{"formula": "KBaYSi2O7", "sg": "P21/c", "case": "strontium-for-potassium substitution, optimal growth conditions for forming the defect", "xc": "r2SCAN with HSE06 band edges", "remark": "further charges may be stable", "formation energy with Fermi level in mid gap [eV]": -0.65}
{"formula": "Ca4AsPO", "sg": "I4mm", "case": "carbon-for-phosphorus substitution, optimal growth conditions for forming the defect", "xc": "r2SCAN with HSE06 band edges", "formation energy with Fermi level in mid gap [eV]": 2.34}
{"formula": "chalcopyrite CdSiAs2", "sg": "I-42d", "case": "carbon-for-arsenic substitution, optimal growth conditions for forming the defect", "xc": "r2SCAN with HSE06 band edges", "formation energy with Fermi level in mid gap [eV]": 2.10}
{"formula": "CdZn4Te4S", "sg": "Imm2", "case": "tellurium-on-sulfur antisite, optimal growth conditions for forming the defect", "xc": "r2SCAN+rVV10 with HSE06 band edges", "remark": "Its formation energy is below zero at every Fermi level, so either the crystal takes up this defect in bulk, or a competing phase that would limit it isn't listed", "formation energy with Fermi level in mid gap [eV]": -0.13}